First-principles data

Q: What does transition-state theory with Eckart tunneling on ωB97M-V//ωB97X-D3(BJ) give for the exchange reaction SnH3(CH3)(g) + AlH3(g) → SnH4(g) + AlH2(CH3)(g) (remark: not checked against measurements)?
A: The log10 of the reaction efficiency k/k_coll at 100 °C in the high-pressure limit is -10.5, the log10 of the reaction efficiency k/k_coll at 200 °C in the high-pressure limit is -9.1, the log10 of the reaction efficiency k/k_coll at 300 °C in the high-pressure limit is -8.2 and the log10 of the reaction efficiency k/k_coll at 400 °C in the high-pressure limit is -7.5.